First-principles data

DFT-HSE06 predicts that the (F<sub>C</sub> + Ge<sub>Si</sub>) complex in 4H-SiC (lowest-energy configuration for each charge state) (remark: not checked against measurements) has a lowest principal value of the elastic dipole (positive if it expands the crystal) (charge +1, Fermi level at the valence band top) of -1.6 eV, a middle principal value of the elastic dipole (positive if it expands the crystal) (charge +1, Fermi level at the valence band top) of 9.4 eV and a highest principal value of the elastic dipole (positive if it expands the crystal) (charge +1, Fermi level at the valence band top) of 20.8 eV.

DD-r²SCAN gives the (Si<sub>Hf</sub> + Sn<sub>Hf</sub>) complex in monoclinic HfO<sub>2</sub> (P2<sub>1</sub>/c) (lowest-energy configuration for each charge state) (remark: not checked against measurements) a lowest principal value of the elastic dipole (positive if it expands the crystal) (charge -2, Fermi level at the valence band top) of 0.3 eV, a middle principal value of the elastic dipole (positive if it expands the crystal) (charge -2, Fermi level at the valence band top) of 19.6 eV and a highest principal value of the elastic dipole (positive if it expands the crystal) (charge -2, Fermi level at the valence band top) of 27.9 eV.